AgTeO4 (C2/c)
functional: r2SCAN
magnetic moment: 0.00 μB per atom